Relaxed structures from a DFT study of interstitial Co at the perfect screw dislocation in Si (Fd-3m)

They can include metastable forms and reference structures, such as a clean host or a free molecule. Learned potentials proposed many of the starting structures, and made any amorphous part.

The defect in the dipole's cell (CoSi576, charge +1, net moment 2 μB), relaxed in r2SCAN:
577
Lattice="20.3435 -18.8596 1.9249 19.8426 18.8596 -1.9245 0 0 15.3992" pbc="T T T"
Si 28.872 9.843 -0.92
Si 26.628 6.741 -0.679
Si 13.28 8.96 -0.693
Si 26.643 9.09 -0.697
Si 13.277 6.606 -0.623
Si 15.5 9.763 -0.552
Si 24.406 13.016 -0.563
Si 17.76 5.871 -0.451
Si 24.421 5.927 -0.491
Si 19.968 9.037 -0.484
Si 22.188 9.846 -0.516
Si 15.502 12.119 -0.533
Si 22.184 12.204 -0.48
Si 17.718 12.927 -0.455
Si 24.442 3.57 -0.361
Si 19.976 6.68 -0.431
Si 22.23 2.758 -0.279
Si 17.791 3.517 -0.307
Si 17.7 15.283 -0.342
Si 19.911 16.101 -0.31
Si 19.853 18.453 -0.08
Si 15.736 0.36 -0.021
Si 39.068 0.379 -0.031
Si 13.571 -0.454 0.053
Si 26.677 -0.387 0.059
Si 5.597 0.445 0.071
Si 34.574 3.466 0.07
Si 5.489 2.788 0.344
Si 30.913 3.73 0.252
Si 24.64 -3.514 0.406
Si 13.503 -2.812 0.364
Si 28.805 0.485 0.384
Si 11.317 -3.698 0.65
Si 26.863 -2.714 0.551
Si 7.721 3.509 0.601
Si 11.3 -6.016 0.73
Si 7.71 5.883 0.697
Si 29.137 -6.672 0.835
Si 9.924 6.651 1.048
Si 29.929 6.835 1.003
Si 9.922 9.015 0.967
Si 29.974 9.155 1.001
Si 9.044 -6.663 1.06
Si 31.351 -5.9 1.169
Si 12.157 9.761 1.185
Si 31.334 -3.521 1.252
Si 14.408 5.84 1.349
Si 27.705 6.047 1.259
Si 25.532 9.864 1.274
Si 25.537 12.227 1.317
Si 6.761 -2.658 1.379
Si 12.207 2.676 1.351
Si 27.54 3.729 1.41
Si 16.631 6.638 1.448
Si 23.309 6.71 1.443
Si 16.625 8.993 1.388
Si 23.309 9.067 1.396
Si 18.843 9.802 1.438
Si 14.368 12.928 1.36
Si 4.543 -3.481 1.496
Si 33.557 -2.768 1.46
Si 14.428 3.483 1.499
Si 21.095 5.9 1.505
Si 18.837 12.157 1.465
Si 21.054 12.966 1.465
Si 10.288 -0.548 1.602
Si 25.426 2.784 1.628
Si 21.125 3.544 1.64
Si 21.03 15.32 1.587
Si 33.454 -0.4 1.695
Si 18.915 2.729 1.651
Si 35.691 0.354 1.829
Si 23.322 -0.396 1.943
Si 2.199 0.416 1.885
Si 12.407 0.353 1.887
Si 18.989 0.38 1.918
Si 25.484 0.421 1.881
Si 16.782 -0.435 1.963
Si 6.68 -0.334 2.018
Si 19.179 -16.128 2.136
Si 35.552 2.696 2.087
Si 21.383 -15.308 2.179
Si 21.27 -3.551 2.217
Si 16.831 -2.787 2.191
Si 21.348 -12.954 2.317
Si 19.081 -6.709 2.339
Si 14.619 -3.587 2.294
Si 23.48 -2.737 2.267
Si 4.366 3.575 2.271
Si 14.65 -13.047 2.435
Si 16.877 -12.233 2.355
Si 23.566 -12.15 2.397
Si 16.866 -9.872 2.418
Si 23.562 -9.793 2.435
Si 19.09 -9.066 2.374
Si 14.629 -5.94 2.424
Si 21.299 -5.904 2.35
Si 25.785 -6.632 2.515
Si 10.153 -2.769 2.517
Si 12.397 -9.073 2.641
Si 25.782 -8.987 2.575
Si 12.413 -6.727 2.643
Si 28.03 -3.5 2.591
Si 8.819 2.869 2.647
Si 28.021 -5.868 2.702
Si 30.857 3.749 2.665
Si 8.714 0.564 2.925
Si 28.772 0.588 2.89
Si 31.07 6.055 2.862
Si 11.059 5.847 3.042
Si 28.855 9.897 2.984
Si 32.501 -6.746 3.091
Si 7.926 -5.853 3.057
Si 7.943 -3.486 3.159
Si 30.236 -2.764 3.206
Si 28.734 2.907 3.223
Si 11.067 3.482 3.183
Si 13.283 6.632 3.231
Si 26.615 6.756 3.236
Si 13.275 8.995 3.159
Si 26.634 9.11 3.196
Si 15.5 9.781 3.287
Si 22.186 9.838 3.334
Si 15.492 12.14 3.297
Si 24.404 13.005 3.279
Si 34.694 -3.565 3.385
Si 17.756 5.86 3.397
Si 24.405 5.942 3.382
Si 19.972 6.673 3.419
Si 19.968 9.029 3.363
Si 22.184 12.195 3.366
Si 17.712 12.939 3.389
Si 36.914 -2.781 3.508
Si 3.395 -2.717 3.475
Si 15.569 2.694 3.483
Si 17.786 3.506 3.542
Si 24.379 3.589 3.55
Si 17.691 15.297 3.498
Si 19.904 16.107 3.537
Si 22.195 2.762 3.615
Si 36.867 -0.425 3.718
Si 3.246 -0.377 3.799
Si 26.744 -0.343 3.76
Si 15.609 0.353 3.838
Si 32.462 0.394 3.751
Si 39.075 0.385 3.787
Si 19.835 18.459 3.783
Si 13.383 -0.459 3.936
Si 20.095 -0.411 3.875
Si 5.41 0.438 3.886
Si 22.282 0.41 3.857
Si 17.964 -15.349 4.046
Si 22.502 -16.095 4.077
Si 17.947 -3.575 4.132
Si 20.157 -2.762 4.113
Si 30.373 -0.545 4.141
Si 34.478 3.499 4.124
Si 20.22 -12.188 4.249
Si 13.491 -2.802 4.214
Si 32.244 2.723 4.246
Si 5.481 2.795 4.192
Si 17.997 -12.997 4.254
Si 24.687 -12.932 4.324
Si 20.212 -9.83 4.3
Si 22.436 -9.025 4.345
Si 15.75 -6.728 4.335
Si 22.431 -6.666 4.3
Si 17.968 -5.929 4.258
Si 24.627 -3.495 4.253
Si 13.512 -12.242 4.434
Si 15.75 -9.085 4.36
Si 24.653 -5.858 4.396
Si 26.846 -2.674 4.373
Si 26.909 -12.152 4.5
Si 13.529 -9.885 4.505
Si 26.908 -9.798 4.515
Si 11.257 -3.517 4.466
Si 7.664 3.685 4.486
Si 11.259 -5.889 4.572
Si 7.67 6.003 4.562
Si 29.143 -6.689 4.689
Si 29.137 -9.047 4.762
Si 29.963 6.761 4.842
Si 9.927 9.021 4.817
Si 9.032 -6.615 4.946
Si 9.922 6.664 4.892
Si 29.992 9.101 4.851
Si 31.394 -6.02 5.003
Si 31.403 -3.698 5.067
Si 27.763 5.927 5.112
Si 12.156 9.772 5.059
Si 25.511 9.894 5.138
Si 6.773 -2.693 5.202
Si 12.222 2.647 5.23
Si 14.409 5.828 5.196
Si 16.626 8.992 5.226
Si 25.52 12.245 5.18
Si 14.38 12.908 5.216
Si 4.552 -3.499 5.334
Si 33.584 -2.792 5.318
Si 27.72 3.553 5.258
Si 16.632 6.634 5.295
Si 23.297 6.719 5.309
Si 23.299 9.075 5.257
Si 18.847 9.801 5.284
Si 18.841 12.159 5.305
Si 21.061 12.969 5.31
Si 8.697 0.531 5.445
Si 14.441 3.467 5.355
Si 21.085 5.905 5.363
Si 21.042 15.326 5.426
Si 18.895 2.731 5.515
Si 25.52 2.79 5.464
Si 21.098 3.552 5.517
Si 33.653 -0.422 5.587
Si 6.577 -0.369 5.721
Si 18.967 0.38 5.749
Si 25.668 0.443 5.703
Si 35.826 0.363 5.7
Si 16.778 -0.438 5.769
Si 23.449 -0.38 5.788
Si 2.199 0.415 5.777
Si 19.121 -16.124 5.945
Si 12.306 0.323 5.883
Si 21.349 -15.316 6.001
Si 16.823 -2.788 6.033
Si 35.648 2.704 5.991
Si 14.613 -3.594 6.141
Si 21.282 -3.537 6.071
Si 23.497 -2.723 6.126
Si 4.355 3.572 6.112
Si 21.346 -12.962 6.161
Si 16.872 -12.213 6.205
Si 23.567 -12.159 6.245
Si 19.092 -9.055 6.227
Si 19.087 -6.699 6.192
Si 21.307 -5.893 6.202
Si 14.648 -13.011 6.308
Si 16.87 -9.857 6.269
Si 23.559 -9.804 6.283
Si 14.629 -5.948 6.265
Si 25.787 -9.021 6.417
Si 12.405 -6.723 6.444
Si 25.78 -6.659 6.357
Si 28.004 -3.508 6.408
Si 8.83 2.754 6.351
Si 31.105 3.494 6.41
Si 12.399 -9.08 6.461
Si 28.006 -5.875 6.542
Si 10.163 -2.878 6.514
Si 31.13 5.862 6.626
Si 30.365 -0.579 6.655
Si 10.269 -0.573 6.785
Si 28.873 9.853 6.827
Si 7.904 -5.835 6.937
Si 30.254 -2.889 6.916
Si 11.042 5.842 6.883
Si 32.5 -6.733 6.986
Si 11.034 3.475 7.003
Si 26.632 6.75 7.035
Si 13.281 8.96 7.002
Si 26.641 9.097 7.018
Si 7.911 -3.476 7.051
Si 28.916 2.775 7.136
Si 13.278 6.605 7.074
Si 15.504 9.757 7.132
Si 15.509 12.109 7.14
Si 24.402 13.019 7.146
Si 34.712 -3.598 7.233
Si 24.425 5.934 7.224
Si 19.966 9.039 7.22
Si 22.186 9.848 7.194
Si 22.181 12.207 7.224
Si 17.722 12.924 7.235
Si 3.416 -2.719 7.314
Si 15.583 2.703 7.35
Si 17.76 5.874 7.253
Si 19.976 6.682 7.279
Si 17.711 15.278 7.341
Si 36.922 -2.79 7.367
Si 17.792 3.52 7.41
Si 24.439 3.58 7.388
Si 19.92 16.098 7.379
Si 32.415 0.319 7.493
Si 22.233 2.764 7.456
Si 36.886 -0.44 7.609
Si 19.869 18.45 7.604
Si 3.379 -0.375 7.652
Si 20.079 -0.408 7.704
Si 26.666 -0.373 7.735
Si 15.738 0.361 7.683
Si 22.285 0.41 7.666
Si 39.073 0.383 7.659
Si 13.573 -0.454 7.756
Si 5.603 0.44 7.766
Si 22.483 -16.091 7.913
Si 18.023 -15.338 7.916
Si 17.94 -3.568 7.979
Si 20.152 -2.758 7.96
Si 28.787 0.54 7.997
Si 5.494 2.785 8.03
Si 34.536 3.473 8.002
Si 18.005 -12.987 8.099
Si 20.225 -12.182 8.094
Si 20.217 -9.827 8.148
Si 22.433 -6.668 8.148
Si 17.963 -5.925 8.108
Si 24.64 -3.51 8.103
Si 13.504 -2.812 8.066
Si 24.686 -12.933 8.181
Si 15.748 -9.084 8.214
Si 22.439 -9.024 8.192
Si 15.743 -6.727 8.187
Si 24.656 -5.869 8.242
Si 26.862 -2.703 8.242
Si 32.328 2.634 8.169
Si 13.518 -12.228 8.288
Si 7.723 3.507 8.292
Si 26.902 -12.134 8.397
Si 13.519 -9.864 8.358
Si 26.903 -9.784 8.391
Si 11.303 -6.016 8.435
Si 11.318 -3.698 8.353
Si 7.709 5.88 8.394
Si 29.14 -6.681 8.532
Si 29.14 -9.044 8.612
Si 30.025 6.656 8.644
Si 9.923 6.646 8.746
Si 9.921 9.008 8.665
Si 30.026 9.023 8.679
Si 9.046 -6.655 8.791
Si 31.356 -5.918 8.867
Si 31.356 -3.545 8.95
Si 27.766 6.015 8.935
Si 12.157 9.749 8.884
Si 27.791 3.7 9.034
Si 14.405 5.842 9.05
Si 25.537 9.863 8.986
Si 25.537 12.226 9.025
Si 6.76 -2.66 9.091
Si 12.203 2.675 9.052
Si 16.626 6.643 9.148
Si 16.62 8.999 9.086
Si 23.312 9.068 9.106
Si 18.839 9.804 9.139
Si 14.391 12.864 9.052
Si 4.539 -3.479 9.2
Si 33.598 -2.846 9.165
Si 14.421 3.484 9.202
Si 21.103 5.901 9.215
Si 23.32 6.709 9.158
Si 18.833 12.159 9.164
Si 21.049 12.969 9.167
Si 10.286 -0.549 9.306
Si 25.601 2.792 9.301
Si 21.026 15.322 9.288
Si 33.523 -0.51 9.399
Si 18.928 2.733 9.371
Si 21.144 3.546 9.372
Si 35.734 0.339 9.539
Si 23.342 -0.384 9.643
Si 2.212 0.415 9.575
Si 12.406 0.352 9.589
Si 18.992 0.382 9.625
Si 25.511 0.43 9.578
Si 16.784 -0.434 9.667
Si 6.678 -0.335 9.722
Si 19.173 -16.124 9.801
Si 35.725 2.69 9.832
Si 21.379 -15.305 9.853
Si 21.278 -3.543 9.916
Si 16.832 -2.788 9.893
Si 21.344 -12.952 10.011
Si 19.086 -6.703 10.039
Si 21.304 -5.898 10.05
Si 14.619 -3.592 9.996
Si 23.489 -2.728 9.965
Si 4.378 3.575 9.954
Si 16.881 -12.222 10.057
Si 23.563 -12.15 10.094
Si 16.872 -9.864 10.119
Si 23.561 -9.793 10.133
Si 19.094 -9.06 10.075
Si 14.63 -5.947 10.125
Si 14.658 -13.028 10.153
Si 25.785 -6.635 10.212
Si 10.151 -2.77 10.22
Si 12.413 -9.092 10.339
Si 25.781 -8.99 10.272
Si 12.415 -6.743 10.343
Si 28.036 -3.509 10.278
Si 8.813 2.868 10.346
Si 31.239 3.461 10.345
Si 28.023 -5.876 10.396
Si 28.815 0.553 10.521
Si 31.177 5.827 10.502
Si 8.711 0.564 10.629
Si 11.056 5.846 10.742
Si 28.905 9.797 10.67
Si 32.505 -6.762 10.791
Si 7.93 -5.861 10.779
Si 7.943 -3.49 10.874
Si 30.25 -2.798 10.895
Si 28.987 2.849 10.867
Si 11.059 3.48 10.883
Si 13.28 6.631 10.933
Si 26.664 6.726 10.914
Si 13.272 8.992 10.863
Si 26.661 9.081 10.888
Si 15.499 9.772 10.996
Si 22.181 9.842 11.035
Si 15.495 12.126 11.013
Si 24.399 13.007 10.981
Si 34.744 -3.656 11.064
Si 17.751 5.865 11.098
Si 24.449 5.927 11.08
Si 19.969 6.676 11.119
Si 19.962 9.032 11.065
Si 22.179 12.199 11.069
Si 17.713 12.931 11.095
Si 36.941 -2.81 11.204
Si 3.391 -2.715 11.177
Si 15.561 2.693 11.183
Si 17.775 3.509 11.243
Si 24.524 3.573 11.242
Si 17.696 15.286 11.208
Si 19.905 16.103 11.244
Si 22.29 2.765 11.318
Si 36.918 -0.457 11.407
Si 26.783 -0.349 11.442
Si 32.565 0.233 11.437
Si 3.243 -0.375 11.5
Si 15.605 0.351 11.539
Si 39.116 0.372 11.481
Si 19.841 18.453 11.495
Si 13.38 -0.464 11.636
Si 20.111 -0.404 11.577
Si 5.407 0.441 11.588
Si 22.305 0.413 11.561
Si 22.52 -16.094 11.748
Si 18.081 -15.344 11.763
Si 17.953 -3.572 11.832
Si 20.165 -2.757 11.813
Si 30.407 -0.573 11.789
Si 34.672 3.48 11.82
Si 24.637 -3.493 11.948
Si 13.488 -2.808 11.914
Si 5.474 2.798 11.891
Si 18.008 -12.992 11.957
Si 24.688 -12.933 12.019
Si 20.228 -12.18 11.951
Si 20.219 -9.824 12.001
Si 22.441 -9.02 12.044
Si 15.754 -6.729 12.036
Si 22.435 -6.662 11.998
Si 17.972 -5.927 11.959
Si 13.547 -12.244 12.141
Si 15.758 -9.087 12.065
Si 24.659 -5.856 12.094
Si 26.859 -2.679 12.062
Si 32.542 2.517 12.054
Si 26.909 -12.154 12.197
Si 13.54 -9.89 12.214
Si 26.906 -9.801 12.213
Si 11.255 -3.528 12.165
Si 7.658 3.685 12.185
Si 11.262 -5.903 12.268
Si 7.667 6.003 12.262
Si 29.139 -6.698 12.387
Si 29.135 -9.054 12.461
Si 30.046 6.572 12.542
Si 9.924 9.02 12.519
Si 30.04 8.972 12.546
Si 9.055 -6.684 12.64
Si 9.919 6.663 12.593
Si 31.391 -6.041 12.703
Si 31.407 -3.726 12.765
Si 27.802 5.908 12.806
Si 12.153 9.77 12.764
Si 25.52 9.881 12.82
Si 6.767 -2.685 12.904
Si 12.213 2.646 12.929
Si 27.952 3.549 12.942
Si 14.405 5.828 12.897
Si 16.622 8.994 12.938
Si 23.304 9.069 12.946
Si 25.524 12.235 12.87
Si 14.379 12.893 12.94
Si 4.546 -3.496 13.037
Si 33.636 -2.94 12.99
Si 16.627 6.636 12.998
Si 23.307 6.712 12.991
Si 18.843 9.802 12.987
Si 18.838 12.159 13.014
Si 21.057 12.971 13.014
Si 8.692 0.533 13.148
Si 14.432 3.466 13.053
Si 21.091 5.904 13.053
Si 21.038 15.328 13.135
Si 33.757 -0.626 13.225
Si 18.904 2.73 13.197
Si 25.681 2.764 13.179
Si 21.114 3.549 13.186
Si 6.57 -0.363 13.425
Si 35.874 0.324 13.377
Si 18.968 0.379 13.444
Si 25.72 0.419 13.406
Co 30.478 3.081 13.359
Si 16.778 -0.44 13.466
Si 23.478 -0.376 13.488
Si 2.202 0.414 13.484
Si 19.236 -16.134 13.634
Si 12.302 0.322 13.581
Si 35.858 2.685 13.639
Si 21.425 -15.313 13.695
Si 16.823 -2.791 13.732
Si 14.612 -3.599 13.84
Si 21.292 -3.533 13.77
Si 23.511 -2.721 13.824
Si 4.363 3.574 13.823
Si 21.36 -12.959 13.859
Si 16.881 -12.219 13.917
Si 23.576 -12.155 13.944
Si 19.097 -9.054 13.929
Si 19.091 -6.698 13.892
Si 21.312 -5.89 13.902
Si 14.657 -13.032 14.024
Si 16.875 -9.86 13.976
Si 23.564 -9.8 13.982
Si 14.628 -5.954 13.966
Si 25.79 -9.02 14.116
Si 12.402 -6.732 14.145
Si 25.781 -6.659 14.056
Si 28 -3.511 14.104
Si 8.823 2.755 14.054
Si 12.404 -9.09 14.159
Si 28.005 -5.877 14.24
Si 10.162 -2.881 14.209
Si 30.346 -0.582 14.313
Si 10.266 -0.576 14.482
Si 31.108 5.873 14.546
Si 7.909 -5.85 14.609
Si 30.248 -2.891 14.6
Si 32.557 2.48 14.61
Si 11.04 5.842 14.585
Si 32.496 -6.735 14.694
Si 7.912 -3.486 14.736
Si 11.03 3.475 14.705
Si 34.711 -3.616 14.969
Si 3.411 -2.717 15.019
Si 32.478 0.179 14.998
Si 15.581 2.702 15.039
Si 36.92 -2.8 15.077
Si 28.81 2.755 15.111
Si 36.882 -0.45 15.319
Si 3.374 -0.374 15.362
Si 20.08 -0.411 15.397
Si 22.287 0.406 15.356
Si 22.497 -16.093 15.632
Si 18.172 -15.336 15.593
Si 17.939 -3.571 15.677
Si 20.152 -2.761 15.657
Si 18.028 -12.99 15.801
Si 20.24 -12.177 15.795
Si 20.224 -9.824 15.849
Si 22.434 -6.667 15.849
Si 17.96 -5.929 15.807
Si 24.689 -12.931 15.883
Si 15.741 -9.091 15.917
Si 22.444 -9.022 15.893
Si 15.739 -6.732 15.888
Si 24.657 -5.87 15.943
Si 13.495 -12.238 16.006
Si 26.904 -12.131 16.098
Si 13.506 -9.868 16.062
Si 26.905 -9.781 16.092
Si 29.14 -9.037 16.314
